Computed values

GaTaO4 (gallium orthotantalate) in C2/m was studied in r²SCAN, where its hole mass (at 2° from a) equals 8.2 m_e, its hole mass (along b) equals 12 m_e and its hole mass (at 2° from the normal to the ab plane) equals 18 m_e.